Calculated properties

When H2O adsorbed on bare RuO2(110) (coverage 0.85 per nm², intact) is calculated with RPBE (remark: the slab's magnetism is unchecked), the shortest interfacial O-Ru bond, adsorbate O to substrate Ru is 2.24 Å.
We ran r2SCAN+rVV10 on EtCOOH adsorbed on bare Ru(0001) (molecular adsorption, coverage 0.99 nm⁻²) and found that its shortest interfacial O-Ru bond, adsorbate O to substrate Ru is 2.14 Å, its largest-magnitude change in C-O bond length on adsorption (signed) is -0.047 Å and its largest-magnitude change in O-H bond length on adsorption (signed) is 0.035 Å.